First-principles data

Crystal & Space group & Case & Method & Remark & Result \\
\hline
Rh & Fm$\bar{3}$m, #225 & O adatom on the (111) surface, surface: vicinal (332) (unreconstructed), step: B (close-packed, triangular microfacet), terrace width: 12.3 Å, coverage: 1 O/8.0 Å of step, site: mid-terrace hcp hollow, coordination: 3 Rh_terrace & RPBE on rescaled PBEsol geometries & not checked against measurements & energy relative to the most stable terrace site 0.05 eV \\
gas-phase reaction ZnMe(tBu) → ZnHMe + Me2C=CH2 & - & - & ωB97M(2)//PBE0-D3(BJ) & not checked against measurements & enthalpy of reaction at 298 K 73.5 kJ mol⁻¹ \\
cubic Y$_{2}$O$_{3}$ & - & $\mathrm{La_{Y}}$, substitutional 8a site bonded to 6 O, mean bond length at the site 2.28 Å, atoms exchanged with the pure elemental phases & HSE06 & a hybrid suits this metal reservoir poorly; not checked against measurements & formation energy ΔE$_{f}$ with the Fermi level at the center of the bandgap 0.77 eV; energetically most favorable charge state, Fermi level halfway between VBM and CBM 0.00 e; formation energy at the VBM for charge state 0 0.77 eV; formation energy at the VBM for charge state -1 6.11 eV \\
ruthenium silicide (Ru$_{2}$Si) & Pnma, #62 & $\mathrm{V_{Si}}$ & r²SCAN + transition-state theory with r²SCAN vibrations & this method missed its lab check on diffusion in compounds; its lowest form is Ru vacancy plus Ru on Si's site & log10(D$_{defect}$,c / cm² s⁻¹) at 300 °C -24.9 \\
amorphous ternary oxide containing indium and zinc in a mole ratio of 1 to 3 & - & Zn atom (bonded to 4 O at 1.95 to 2.05 Å) (the higher in coupling of 2 such), non-defective cell, melt-quench realization 4 & r²SCAN with semicore states & such values missed their lab check; a learned potential made the glass & ⁶⁷Zn quadrupolar coupling constant C_Q 19.6 MHz \\
HfSiO4 & I41/amd & B migration by the interstitial mechanism, path: the lowest for long-range travel along one line, charge -1 & PBEsol & a rival form or path lies close; not checked against measurements & ΔP$_{min}$, lowest principal value of the transition-state elastic dipole tensor less the orientational average of the ground-state one (P > 0 for expansion) -22.4 eV; middle principal value of the elastic dipole difference between the transition state and the orientational average of the ground state, positive for expansion -9.5 eV; largest principal value of the saddle-point elastic dipole tensor relative to the orientationally averaged ground-state dipole tensor (positive for lattice expansion) 0.1 eV \\
zirconium vacancy in amorphous ZrB$_{2}$ & - & averaged over the different sites & r2SCAN & not checked against measurements; a learned potential made the glass; sites were chosen for an easy hop of the host's atom & Zr vacancy formation energy, bulk zirconium reference 4.20 eV \\
bare Ru(0001) surface & - & reaction Ru(dmpd)2 → C14H21Ru* + H* (by C-H scission; Ru(dmpd)2 = bis(2,4-dimethylpentadienyl)ruthenium), 1.01 nm² supercell & r²SCAN+rVV10 & crowded by its periodic images & QTAIM charge of the reacting Ru atom at the transition state 0.11 e; QTAIM charge of the reacting C atom at the transition state -0.32 e; QTAIM charge of the reacting H atom at the transition state -0.06 e \\
XeF2 adsorbed on Si(111), with one H on each top Si atom & - & coverage 0.87 per nm², intact & r²SCAN+rVV10 & not checked against measurements; at best metastable, as a reacted form is lower in r2SCAN+rVV10 & adsorption energy (negative if bound) -0.21 eV \\
a-InGaZnO (In:Ga:Zn = 5:1:3) & - & O atom (bonded to 1 In and 2 Ga; 3.64 Å from the defect) at an O vacancy holding one H (charge -1; as H on metal; the missing O was bonded to 2 In, 1 Ga and 1 Zn; nearest metals In at 1.8 Å, In at 1.9 Å, In at 2.7 Å, In at 3.3 Å and Ga at 3.6 Å) & r2SCAN & such values missed their lab check; a learned potential made the glass; it may ionize in a larger cell; metals trap two of the electrons, and in HSE06 such forms are almost never as stable as charge +1 & ¹⁷O quadrupole coupling constant (C_Q) 3.69 MHz; electric field gradient asymmetry parameter 0.39 \\
surface reaction CNH_ads → NH_ads + C$_{ads}$ at the Al/Co-terminated (110) surface of CoAl & - & - & rev-vdW-DF2 & - & breaking C-N bond distance at the TS 1.83 angstrom; imaginary frequency of the transition state (magnitude, rigid slab) 405 cm-1; q$_{Bader}$(ads) at the TS -2.20 e; ZPE(TS) − ZPE(reactant state) -0.01 eV \\
SiI$_{2}$OC(CH$_{3}$)(CHC(CH$_{3}$)(O))* → SiIOC(CH$_{3}$)(CHC(CH$_{3}$)(O))* + I* on Ni/Si-terminated NiSi(111) & - & - & harmonic transition-state theory on RPBE//rev-vdW-DF2 & no saddle was found on the path & log10 of the forward rate constant in s⁻¹ at 200 °C 11.7; log10 of the forward rate constant in s⁻¹ at 300 °C 12.2; log10 of the forward rate constant in s⁻¹ at 400 °C 12.5; base-10 logarithm of the per-site reverse rate constant in s⁻¹ at 300 °C and unit coverages 8.7 \\
a-SiO$_{2}$ (4.1 OH/nm²) & - & reaction O-H* + HfCp(NMe2)3 → O-Hf(C5H5)(NMe2)2* + HNMe2 (HfCp(NMe2)3 = (cyclopentadienyl)tris(dimethylamido)hafnium) at a full inhibitor layer of butyltrihydroxysilane (bound by Si(nBu)(OH)3 + H* → SiC4H11O2* + H2O; 2.8 per nm²), less one molecule per cell,, 1.45 nm² supercell & r²SCAN+rVV10 & not checked against measurements; one patch of a glass that a learned potential made; the slab has a lower form & E$_{TS}$ relative to the separated reactants -1.17 eV; E$_{TS}$(inhibited) − E$_{TS}$(uninhibited), each at its best site 0.42 eV; reaction energy from the separated reactants to the adsorbed products -1.83 eV; energy of the separated products relative to the separated reactants -1.00 eV \\
aqueous HCl + Si(NH$_{2}$)$_{3}$(N(SiH$_{3}$)$_{2}$) reaction that gives SiCl(NH$_{2}$)$_{3}$ + SiH$_{3}$(NHSiH$_{3}$) & - & 1 M in pure H2O, no dissociation, no explicit solvent waters & ωB97M-V/SMD//B3LYP-D4 & checked against only a few measurements & reaction free energy at 25 °C -44.9 kJ mol⁻¹; electronic energy change of the reaction -30.4 kJ mol⁻¹ \\
hydroxylated α-Al2O3(0001), with 15.3 bridging OH per nm² & - & surface O atom (bonded to H and 2 Al, and to Al of the adsorbate; 0.1 Å above the adsorbate-free surface's top heavy atom) beside the adsorbed product of the step O-H* + O-AlMeCl* → (O)2AlCl* + CH4 (earlier: AlMe2Cl monomer binds at O-H and loses Me as CH4), coverage 0.73 per nm² & r²SCAN+rVV10 & the product may have lower forms & d(O–H) 0.97 angstrom; smallest bonded O–Al distance 1.90 angstrom; distance from O to its farthest bonded Al neighbor 2.13 angstrom; length of the O-Al bond to the adsorbed species 1.84 angstrom \\
Nb5Ge3 & P63/mcm & r2SCAN structure & r2SCAN & - & Sharvin conductance per unit area through the (0001) plane 0.314 ×10¹⁵ S/m²; Sharvin conductance per unit area through the (10$\bar{1}$0) plane 0.231 ×10¹⁵ S/m²; Sharvin conductance per unit area through the (11$\bar{2}$0) plane 0.232 ×10¹⁵ S/m²; Sharvin conductance per unit area through the (10$\bar{1}$1) plane 0.295 ×10¹⁵ S/m² \\
gaseous LaCl2(NHMe) & - & name: dichloro(methylamido)lanthanum & ωB97M-V without VV10//ωB97X-D3(BJ) & - & electric dipole moment 3.43 D \\
nickel silicide (Ni$_{2}$Si) & Pnma, #62 & $\mathrm{C_{Si}}$ & RPBE + defect scattering theory & not checked against measurements & direction-averaged residual resistivity per atomic percent in the dilute limit 14.4 μΩ cm per at.% \\
interface between two Si-terminated fluorite CoSi$_{2}$(111) slabs with 8.2 interfacial S atoms per nm² & - & stack order bottom → top, close-packed atomic rows parallel, both electrodes aligned & PBEsol + Landauer transport & the same calculation in r2SCAN missed its lab check on sharp joins of pure metals; an idealized interface & area-specific resistance 4.44 fΩ m²; average probability of electron reflection 78.8 %; G/A (Landauer) 0.1773 ×10¹⁵ S/m² \\
bcc Fe & Im$\bar{3}$m, #229 & $\mathrm{Cu_{Fe}}$ & PBEsol & the same calculation in RPBE missed its lab check & principal value of the isotropic elastic dipole tensor, P (positive = expansive) 0.7 eV \\
hafnium zirconium oxide (HfZrO$_{4}$) & Cmmm, #65 & $\mathrm{Pb_{Hf}}$ & r2SCAN & - & net atomic charge of Pb from Bader analysis, defect charge state 0 2.24 e; net atomic charge of Pb from Bader analysis, defect charge state -2 1.44 e \\
the gas-phase dissociative ionization e⁻ + Mo(PF3)5 → Mo(PF3)4 + PF3⁺ + 2 e⁻ & - & - & ωB97M-V//ωB97X-D3(BJ) & not checked against measurements & thermochemical reaction threshold ΔE(0 K) 13.03 eV \\
Pr-substituted polar orthorhombic ZrO$_{2}$ with Pr on 6.25% of cation sites and 1.56% of the O sites vacant to compensate it & - & 0 GPa, Zr$_{30}$Pr$_{2}$O$_{63}$ quasirandom supercell, single configuration, single domain, 1-axis on the long axis, 3-axis on the polarization vector as defined from cubic fluorite & r2SCAN & not checked against measurements & stiffness matrix element C44 80 GPa; stiffness matrix element C55 70 GPa; stiffness matrix element C66 103 GPa \\
product complex for Si(CH$_{3}$)$_{3}$(OCH$_{3}$) + Si(O)(OSiH$_{3}$)$_{3}$ → Si(CH$_{2}$)(CH$_{3}$)$_{2}$(OCH$_{3}$) + Si(OH)(OSiH$_{3}$)$_{3}$ in the gas phase & - & doublet; second reactant: a molecular model of a non-bridging oxygen, which is an Si-O radical; surface modeled: silica & ωB97X-D3(BJ) & - & scissile C–H bond distance 3.81 angstrom; MBO(C–H) for the bond broken during the reaction 0.00; O–H distance (bond formed in the reaction) 0.98 angstrom; Mayer bond order of the new O–H bond made by the reaction 0.90 \\
bare Cu(111) surface & - & phenylphosphonic acid adsorbed, supercell area 0.88 nm², p$_{gas}$ = 10 Pa & transition-state theory on rev-vdW-DF2//r²SCAN+rVV10 & this method missed its lab check on desorption & log10 of the equilibrium fractional coverage by the intact molecule at 250 °C, ignoring reactions -4.1 \\
Pca2₁ HfO$_{2}$ with 3.12% Y on cation sites and 1.56% F on anion sites & - & stress-free, one Hf$_{31}$YO$_{63}$F SQS, homogeneous ferroelectric reversal, oxygen shifting across the cation planes via the Pbcm phase & r2SCAN & the same calculation in r2SCAN+rVV10 missed its lab check; real films switch at far lower fields & intrinsic E$_{c}$ from the steepest slope of the path (forward) 18.0 MV/cm; homogeneous-switching coercive field from the path's steepest slope, backward 18.0 MV/cm \\
Ge & Fd$\bar{3}$m, #227 & (110) biaxial tension, equal in-plane strains, zero out-of-plane normal stress & HSE06 on r²SCAN geometries & not checked against measurements; a rough estimate, from a coarse k-mesh & biaxial σ$_{ideal}$ (est. at r2SCAN peak strain) 13.0 GPa \\
Ca2Pd3Ge & R-3m & r2SCAN structure & LAK & - & ρ₀λ product along a (constant mean free path approximation) 33.0 ×10⁻¹⁶ Ω m²; ρ₀λ product along c (constant mean free path approximation) 16.9 ×10⁻¹⁶ Ω m²; resistivity-mean free path product ρλ in the constant-λ approximation (from the orientationally averaged conductivity) 25.0 ×10⁻¹⁶ Ω m² \\
the reaction MoI3* → MoI2* + I* on Mo/Si-terminated tetragonal MoSi2(110) & - & - & harmonic transition-state theory on optB88-vdW//rev-vdW-DF2 & the same calculation in rev-vdW-DF2 missed its lab check on barriers; the saddle has no imaginary mode on a rigid slab & log10 of the forward rate constant in s⁻¹ at 200 °C 6.3; log10 of the forward rate constant in s⁻¹ at 300 °C 7.3; log10 of the forward rate constant in s⁻¹ at 400 °C 8.1; base-10 logarithm of the per-site reverse rate constant in s⁻¹ at 300 °C and unit coverages 9.5 \\
gas-phase reaction Al(CH3)2Cp → Al(CH2)Cp + CH4 & - & - & CCSD(T)//PBE0-D3(BJ) & the same calculation in ωB97M-V missed its lab check on main-group barriers & ΔH‡ at 298 K for one step 308.6 kJ mol⁻¹ \\
YNiSn & Pnma & r2SCAN structure, axes b < a < c & PBEsol & - & ρ₀λ product along a (constant mean free path approximation) 21.1 ×10⁻¹⁶ Ω m²; b-axis ρ₀λ figure of merit in the constant-mean-free-path approximation 12.1 ×10⁻¹⁶ Ω m²; ρ₀λ product along c (constant mean free path approximation) 24.9 ×10⁻¹⁶ Ω m²; resistivity-mean free path product ρλ in the constant-λ approximation (from the orientationally averaged conductivity) 17.6 ×10⁻¹⁶ Ω m² \\
Cl_O in amorphous In-Ga-Zn-O (In:Ga:Zn = 1:1:4) & - & - & DD-PBE0 & a learned potential made the glass; not checked against measurements; the sites that gave a value needn't be typical & site-to-site spread (1σ) in the reaction energy of filling V_O from ½Cl$_{2}$ (empty q = 0, filled q = +1, E$_{F}$ at the CBM) 0.12 eV; site-to-site spread (1σ) in the reaction energy of filling V_O from ½Cl$_{2}$ (empty q = +2, filled q = +1, E$_{F}$ at the CBM) 0.26 eV \\